DFT results

Within HSE06+D3, BiSb3Se6 (space group R3m) is found to have a calculated bandgap of 0.2 eV. Within r2SCAN meta-GGA, Ga2 Ti1 Zn1 (100) (space group P4/mmm) is found to have a surface formation energy of 1.4 J m-2.